{"compound": "rutile TiO2", "method": "HSE06", "theoretical band gap [eV]": 3.4, "experiment": "band gap 3.05 eV (rutile, crystalline)"}